Calculated properties

Within r2SCAN+rVV10, SeO2 [Ibam, #72] is found to have a net magnetization of 0.00 μ_B/atom.

Within DFT (r2SCAN), Co8H [P-3m1, #164] is found to have a net magnetization of 1.60 μ_B/atom.